Simulation summary

Q: What does r2SCAN+rVV10 give for rhombohedral RbDyS2(10-11) deposited on tetragonal SnO2(100)?
A: The work of separation is 0.66 J/m², the shortest distance across is 2.32 Å and the interface dipole is -2.16 eV.